First-principles data

Q: What does r²SCAN give for orthorhombic Fe$_6$NiIr (space group Cmmm)?
A: The interband ε2 (0.5 eV) is 80, the interband ε2 (0.75 eV) is 63, the interband ε2 (1 eV) is 37, the interband ε2 (1.25 eV) is 32, the interband ε2 (1.5 eV) is 24 and the interband ε2 (2 eV) is 20.

Task: estimate the r²SCAN result for orthorhombic Ti$_2$GaAl$_5$ (space group Pbam).
Answer: interband ε2 (0.5 eV) 65, interband ε2 (0.75 eV) 31, interband ε2 (1 eV) 22, interband ε2 (1.25 eV) 15, interband ε2 (1.5 eV) 12 and interband ε2 (2 eV) 15